Simulation summary

Within DD-PBE0, O_i in a-In₂O₃ (at a site where it rests at charge 0 as a peroxide ion, with O bonded to In at 2.23 Å, In at 2.31 Å, In at 2.49 Å, and O bonded to In at 2.16 Å, In at 2.43 Å, Fermi level at the conduction band minimum, against ½O2) (remark: a learned potential made the glass; not checked against measurements, and a related check on crystals missed; a single hole may be bound too weakly; one site in one model) is found to have a defect formation energy E^f[X^q] for q = -1 of 0.74 eV.